With r²SCAN, we obtain for Pb2(CO3)F2 (space group Pbcn, no. 60) a m*_DOS (electrons) of 1.6 mₑ, a CB effective density of states at 300 K of 5.1e+19 per cm³, an energy offset of the second conduction band from the first of 0.06 eV, an effective mass of holes of 2.2 mₑ, a valence-band density-of-states effective mass of 2.1 mₑ and an effective valence band density of states (300 K) of 7.8e+19 per cm³. With r2SCAN+rVV10 shifted to the HSE06 gap, we obtain for RaPuBr6 (space group R-3, no. 148) a calculated absorption onset relative to the band gap of 0.00 eV, an energy at which direct absorption first reaches 10 per micrometre of 2.65 eV, an α_dir(589 nm) of 1.2 per μm and an ideal solar cell efficiency for a 0.5 μm thick absorber with direct absorption only of 19.3 %. Calculations on LiMnUS4 (space group Imma) with r²SCAN yield a saturation magnetization of 0.45 T and a spin polarization at the Fermi level of 100 %. Calculations on Ag2BiAsTe4 (space group P2/m, no. 10) with r2SCAN+rVV10 yield an average Bader volume per Ag atom of 20.7 Å³, an average Bader volume per Bi atom of 25.8 Å³, an average Bader volume per As atom of 21.8 Å³ and an average Bader volume per Te atom of 32.1 Å³.